monoclinic GaAl₂N₃ (No. 9), (010)-oriented surface, d_slab = 9.4 Å / rev-vdW-DF2 (remark: doubtful: it includes the strain energy of another functional's geometry) / surface energy per unit area: 2.32 J/m²
cubic V₂MoCr (No. 225), (110)-oriented surface, d_slab = 10.5 Å / r2SCAN+rVV10 / surface energy per unit area: 3.28 J/m²